| Formula | Space group | Theory | Remark | Formation energy [eV/atom] |
|---|---|---|---|---|
| Nb8Ga | I4/mmm | WC | doubtful: it includes the strain energy of another functional's geometry | -0.07 |